Computed values

Co1 O8 Rb1 S2 (space group #12) | r²SCAN+U | ΔHf -1.65 eV atom⁻¹
Cl6 Ge2 Sn1 (space group #15) | r²SCAN+rVV10 | ΔHf -1.01 eV atom⁻¹
B2 CaPd | r2SCAN | ΔHf -0.66 eV atom⁻¹
Cu4 P2 Sr1 (space group #166) | r2SCAN | ΔHf -0.47 eV atom⁻¹